Simulation summary

## Ba2Au (R-3m), on the lattice of Ba2Pt
PBEsol results
room-temperature resistivity: 54.3 μΩ·cm

## LuNi4Ga (F-43m)
PBEsol results
room-temperature resistivity: 35.4 μΩ·cm